{"compound": "AuSn", "space_group": "Cmcm", "method": "LAK", "remark": "doubtful: it includes the strain energy of another functional's geometry", "energy relative to the P63/mmc structure [meV/atom]": 41.12}
{"compound": "BN", "space_group": "F-43m", "method": "LDA", "remark": "doubtful: it includes the strain energy of another functional's geometry", "energy relative to the P63/mmc structure [meV/atom]": -62.17}
{"compound": "Ru3W", "space_group": "Pmmn", "method": "WC", "remark": "doubtful: it includes the strain energy of another functional's geometry", "energy relative to the P63/mmc structure [meV/atom]": 15.51}